Simulation summary

YAg2Sr (space group Fm-3m)
functional: HSE06
heat of formation: -0.2 eV atom⁻¹

HgCdBeSe3 (space group Cm)
functional: r2SCAN
lowest optical-branch frequency at the BZ center (negative for an imaginary mode): 29.54 1/cm
κ_l,avg (300 K): 1.758 W m-1 K-1
average lattice thermal conductivity of the isotopically pure crystal at 300 K: 1.772 W m-1 K-1

PbGe3O8 (space group Cmmm)
functional: LDA
hole eff. mass (directional harmonic avg.): 1.399 m_0
Hill-averaged shear modulus G_H: 102.5 GPa
polycrystalline Young's modulus (Hill): 267.2 GPa
Hill-averaged Poisson ratio: 0.303
longitudinal sound velocity v_l (polycrystalline): 6.969 km/s

InAl2Y6Ag3 (space group Immm)
functional: r2SCAN
D_calc: 5.784 g cm⁻³
nearest-neighbor distance averaged over all atoms: 3.142 angstrom
length of lattice vector a: 5.182 angstrom
length of lattice vector b: 7.320 angstrom
c lattice constant: 15.53 angstrom
average of the 8 shortest interatomic distances from the Ag site: 3.171 angstrom

MnSi2 (space group P6_222)
functional: r2SCAN
lowest optical-branch frequency at the BZ center (negative for an imaginary mode): 86.19 1/cm

InScYN3 (space group Imm2)
functional: PBEsol
remark: without LO-TO splitting
ω_max(Γ): 533 1/cm

SnLu4C2Sb (space group P-6m2)
functional: AM05
N(E) within ~0.2 eV of E_F: 0.330 states/eV per atom

GaPt2Hf (space group P6_3/mmc), (11-20)-plane biaxial strain: +0.75%
functional: PET-OMAD-S (machine-learned potential)
lowest optical-branch frequency at the BZ center (negative for an imaginary mode): 57.16 1/cm

purple gold (Al2Au)
functional: vdW-DF
remark: without LO-TO splitting
ω_max(Γ): 242 1/cm

AlHg2KS4 (space group I222)
functional: RS-DDH
calculated direct gap E_g,dir: 3.377 eV

TaCrSrBaO6 (space group F-43m), under 8 GPa pressure
functional: PBEsol
remark: not the ground state
magnetic moment: 0.3 μB/atom

ordered Sn0.125Ge0.625Si0.25 (space group Amm2)
functional: vdW-DF2
heat of formation: 0.1 eV atom⁻¹

Zn2CsBO3Cl2 (space group R32), -1.5% biaxial strain parallel to (0001), zero out-of-plane strain
functional: G0W0+BSE
E_b (lowest direct exciton): 1.055 eV
energy of the first bright exciton: 6.220 eV
refractive index n at 589 nm with electron-hole interaction: 1.610

Zn2Li2Ca3P4 (space group P-3m1)
functional: PBEsol
heat of formation: -0.9 eV atom⁻¹

MgSc2Pd3 (space group P4/mmm), +3.6% uniaxial strain along [110]
functional: PBEsol
calculated band gap: 0.0 eV

OsCsF6 (space group R-3), +3% axial strain along [1-100] at fixed cross-section
functional: r²SCAN0
calculated band gap: 5.0 eV